Task: estimate the r2SCAN meta-GGA result for copper(I) iodide in F-43m (pure shear stress on the (111) plane in the [1-10] direction).
Answer: strain energy at 42% shear strain 135.2 meV per atom and strain energy at 43.8% shear strain 143.3 meV per atom

Q: What does r2SCAN meta-GGA give for Al3Ir in P6_3/mmc (Na3As-type crystal, [1-100] shear loading on (11-20), cell otherwise free to relax)?
A: The strain energy at 18.7% shear strain is 78.5 meV per atom, the strain energy at 19.2% shear strain is 83.5 meV per atom, the strain energy at 19.7% shear strain is 87.2 meV per atom, the strain energy at 20.1% shear strain is 89.8 meV per atom and the strain energy at 21% shear strain is 93.2 meV per atom.

Q: What does r2SCAN meta-GGA give for an ordered alloy with Rh on 1 of 16 Ru sites in ruthenium in P6_3/mmc (electrically neutral P-6m2 cell of Ru15Rh, tensile test along [0001], fully relaxed apart from the imposed strain)?
A: The stored elastic energy at 1% elongation is 2.3 meV per atom, the stored elastic energy at 2.5% elongation is 14.4 meV per atom, the stored elastic energy at 5% elongation is 55.3 meV per atom, the stored elastic energy at 7.5% elongation is 118.6 meV per atom, the stored elastic energy at 8.8% elongation is 157.0 meV per atom and the stored elastic energy at 10% elongation is 198.0 meV per atom.

Q: What does r2SCAN meta-GGA give for silicon in P6_3/mmc (hexagonal-diamond structure, in shear on (0001) along [1-100], other stresses relaxed)?
A: The strain energy at 21% shear strain is 141.9 meV per atom, the strain energy at 24.5% shear strain is 186.4 meV per atom, the strain energy at 28% shear strain is 232.5 meV per atom, the strain energy at 31.5% shear strain is 278.3 meV per atom and the strain energy at 35% shear strain is 321.8 meV per atom.